Simulation summary

A neutral tungsten vacancy defect (site 1 of 2) in sodium lanthanum tungstate [#5] (24 atoms/cell) was studied in vdW-DF-cx, where its total spin magnetic moment of the cell equals 2 Bohr magnetons and its largest local spin magnetic moment μ_spin equals 0.480 Bohr magnetons. RbSrCl₃ [#63] was studied in PBE, where its Debye temperature from elastic constants equals 168.9 K and its hole effective mass (harmonic mean over directions) equals 1.702 m0.